First-principles data

a Si vacancy near the interface of HfO2 on Si(001), 0.3 Å into the Si from interface 2, the lower (001) face of Si against HfO2, at a site bonded to 2 O + 2 Si
functional: hybrid DFT (HSE06)
remark: one site in one model; one charge is only metastable; includes a wider rearrangement of the stack; not converged with the cell's size; this method missed its lab check
defect level for the vertical transition from charge -2 to -1, measured from the silicon valence band edge: 1.31 eV
energy gained by relaxing the defect in charge state -1 from the geometry of charge state -2: 0.00 eV
total mass-weighted displacement, -1/-2: 2.0 amu^½ Å

interstitial Si near the interface of SiO2 on Si(001) (model 3), 2.3 Å into the amorphous SiO2 from interface 1, bonded to 2 O + 2 Si at charge +2, bonded to 3 Si at charge -2
functional: hybrid DFT (HSE06)
remark: one site in one model; one charge is only metastable; its depth differs with its charge; this method missed its lab check; includes rebonding
defect level for the vertical transition from charge -2 to -1, measured from the silicon valence band edge: 0.90 eV
energy gained by relaxing the defect in charge state -1 from the geometry of charge state -2: 1.37 eV
total mass-weighted displacement, -1/-2: 10.3 amu^½ Å

a Si vacancy near the interface of Si3N4 on Si(001), 1.2 Å into the Si from interface 1, at a site bonded to 2 N + 2 Si
functional: hybrid DFT (HSE06)
remark: one site in one model; one charge is only metastable; the defect moves or rebonds away from this site; includes a wider rearrangement of the stack; its rebonding leaves an atom further out short of a bond; this method missed its lab check
defect level for the vertical transition from charge -2 to -1, measured from the silicon valence band edge: 1.07 eV
energy gained by relaxing the defect in charge state -1 from the geometry of charge state -2: 0.49 eV
total mass-weighted displacement, -1/-2: 3.1 amu^½ Å

interstitial H near the interface of HfO2/SiO2 on Si(001) (model 2), 0.6 Å into the Si from interface 4, the lower (001) face of Si against SiO2, bonded to 1 O at charge +1, bonded to 1 Hf + 1 Si at charge -1
functional: hybrid DFT (HSE06)
remark: one site in one model; one charge is only metastable; its depth differs with its charge; this method missed its lab check; includes rebonding
defect level for the vertical transition from charge 0 to +1, measured from the silicon valence band edge: -0.12 eV
energy gained by relaxing the defect in charge state +1 from the geometry of charge state 0: 1.95 eV
total mass-weighted displacement, +1/0: 9.4 amu^½ Å

Si vacancy near the Si4O5N2/Si(001) interface, 3.4 Å into the Si from interface 1, at a site bonded to 4 Si
functional: hybrid DFT (HSE06)
remark: one site in one model; a nearby site is lower; a lower state of another sort isn't counted; a broken-symmetry spin state; this method missed its lab check
defect level for the vertical transition from charge +1 to 0, measured from the silicon valence band edge: 0.29 eV
energy gained by relaxing the defect in charge state 0 from the geometry of charge state +1: 0.21 eV
defect level for the vertical transition from charge 0 to +1, measured from the silicon valence band edge: -0.10 eV
energy gained by relaxing the defect in charge state +1 from the geometry of charge state 0: 0.18 eV
total mass-weighted displacement, +1/0: 2.1 amu^½ Å

a Si vacancy near the interface of Al2O3 on Si(001), 3.0 Å into the Si from interface 2, the lower (001) face of Si against Al2O3, at a site bonded to 4 Si
functional: hybrid DFT (HSE06)
remark: one site in one model; a broken-symmetry spin state; this method missed its lab check; includes rebonding
defect level for the vertical transition from charge 0 to -1, measured from the silicon valence band edge: 0.99 eV
energy gained by relaxing the defect in charge state -1 from the geometry of charge state 0: 0.30 eV
defect level for the vertical transition from charge -1 to 0, measured from the silicon valence band edge: 0.07 eV
energy gained by relaxing the defect in charge state 0 from the geometry of charge state -1: 0.62 eV
total mass-weighted displacement, 0/-1: 12.6 amu^½ Å